crystal, symmetry, theory, mean atomic volume [A^3/atom]
Pb2Bi, P-3m1, optB86b-vdW, 31.0